Simulation summary

## Ta$_5$W$_3$ (space group P4/mmm, no. 123), -0.8% [001] uniaxial strain
EAM (force field) results
strain energy per atom: 0.688 meV atom⁻¹
uniaxial tensile stress (negative in compression): -1.605 GPa

## ordered GeSe$_{0.25}$Te$_{0.75}$ (space group Cm, no. 8), sheared by +1.8% between the [010] and [001] axes
PBEsol results
strain energy per atom: 1.496 meV atom⁻¹
shearing stress: 1.070 GPa

## In$_4$Al$_3$Sb$_2$As$_5$ (space group R3m, no. 160), biaxially strained by -2.4% in the (10$\bar{1}$0) plane
PBEsol results
strain energy per atom: 10.20 meV atom⁻¹
direction-averaged in-plane stress σ$_{ip}$ (positive for tension): -2.570 GPa

## C2Cl2FNS (space group P212121), +1.2% biaxial strain in the (001) plane
r²SCAN+D3(BJ) results
strain energy per atom: 0.219 meV atom⁻¹
direction-averaged in-plane stress σ$_{ip}$ (positive for tension): 0.148 GPa